{"formula": "lithium beryllium phosphide (LiBeP)", "sg": "#166", "xc": "PBEsol", "lowest optical phonon at the zone centre (negative if imaginary) [cm⁻¹]": 123.8, "mean electronic relative permittivity": 7.806, "long-wavelength refractive index (mean over directions)": 2.794, "birefringence (extraordinary less ordinary index)": -0.095}
{"formula": "hafnium nickel silicide (HfNi2Si2)", "sg": "#139", "xc": "HSE06", "lowest optical phonon at the zone centre (negative if imaginary) [cm⁻¹]": 142.4}
{"formula": "Nb-Ti-Mo compound NbTiMo4", "sg": "#65", "xc": "SevenNet-l3i5 (machine-learned potential)", "lowest optical phonon at the zone centre (negative if imaginary) [cm⁻¹]": 125.1}
{"formula": "In2GaAlSb4", "sg": "P-4m2", "xc": "PBEsol", "lowest optical phonon at the zone centre (negative if imaginary) [cm⁻¹]": 37.98, "mean lattice thermal conductivity at 300 K [W/(m K)]": 11.42, "lattice thermal conductivity across the c axis at 300 K [W/(m K)]": 12.12, "lattice thermal conductivity along the c axis at 300 K [W/(m K)]": 10.03, "mean lattice thermal conductivity at 300 K with a single isotope of each element [W/(m K)]": 11.50}